DFT results

Compound	Space group	System	Theory	Remark	Result
indium antimonide	#216	Zr_In at the ISF on the (111) plane, charge +1	PBEsol on rescaled r²SCAN geometries (VASP)	not checked against measurements; uncertain by about 0.005 eV from the potential step across the fault	dopant segregation energy at the site closest to the fault plane, taken from the side of the polar fault with the lower dopant energy, negative values meaning segregation is favored -0.131 eV
rhodium	#225	Mn_Rh at the ISF on the (111) plane	PBEsol on r²SCAN geometries	not checked against measurements; this method finds another magnetic state	E_seg at the site nearest the fault plane, negative for binding -0.089 eV
RuAl	Pm-3m	Pt on Al's site at the antiphase boundary on (110), with a shift of 1/2[1-11], after sliding sideways from the ideal structure	PBEsol on r²SCAN geometries	not checked against measurements	E_seg at the site nearest the fault plane, negative for binding -0.441 eV
F in place of one Si atom in the top plane of the Si/Ti-terminated Ti5Si3(0001) surface	-	F relaxes off the site	r²SCAN+rVV10 on rescaled rev-vdW-DF2 geometries	the same calculation in rev-vdW-DF2 missed its lab check on pure metals; the slab may have a lower magnetic state; metastable, as the impurity lies over 1 eV lower away from the site; reference state: run without spin, though it may be magnetic	segregation energy relative to the equivalent site 5.1 Å below the surface (negative if this site is favored) -2.18 eV
Mo	Im-3m	Ir on Mo's site at the top of the slip by 1/2[1-11] on (110)	RPBE on r²SCAN geometries	not checked against measurements	E_seg at the site nearest the fault plane, negative for binding -0.739 eV
copper	#225	Cu-site Mo at the energy barrier top for 1/6[11-2] shear on (111)	r2SCAN meta-GGA	not checked against measurements	E_seg at the site nearest the fault plane, negative for binding -0.004 eV; segregation energy at the lowest-energy site near the fault (negative = bound) -0.007 eV; change in fault energy per 1% of sites, estimated for a dilute random solid solution 0.4 mJ/m²
GaN	P63mc	Zn on Ga's site at the inversion domain boundary of the type IDB* on (10-10), charge -1	HSE06 on r²SCAN geometries	not checked against measurements	E_seg at the site nearest the fault plane, negative for binding -0.061 eV
germanium	#227	Te_Ge at the ISF on the (111) plane, charge 0	HSE06 on r²SCAN geometries (VASP)	not checked against measurements; the reference site may not be converged; the charge may not stay on the guest; a lower structure may be missing	E_seg at the site nearest the fault plane, negative for binding -0.390 eV
W	Im-3m	La on W's site at the top of the slip by 1/2[1-11] on (110)	r2SCAN meta-GGA	not checked against measurements	E_seg at the site nearest the fault plane, negative for binding -1.697 eV; change in fault energy per 1% of sites, estimated for a dilute random solid solution -83.9 mJ/m²
GaAs	F-43m	Te on As's site at the coherent twin boundary on (111), a rotation twin, charge +1	r²SCAN (VASP)	not checked against measurements; uncertain by about 0.005 eV from the potential step across the fault	dopant segregation energy at the site closest to the fault plane, taken from the side of the polar fault with the lower dopant energy, negative values meaning segregation is favored -0.036 eV
platinum	#225	Te_Pt at the ISF on the (111) plane	RPBE on r²SCAN geometries	not checked against measurements	E_seg at the site nearest the fault plane, negative for binding -0.273 eV
(0001) face of ruthenium with one cobalt atom incorporated substitutionally in its first atomic layer	-	-	RPBE on rescaled rev-vdW-DF2 geometries	the same calculation in rev-vdW-DF2 missed its lab check on pure metals; reference state: a lower magnetic state may have been missed	segregation energy relative to the equivalent site 4.2 Å below the surface (negative if this site is favored) -0.21 eV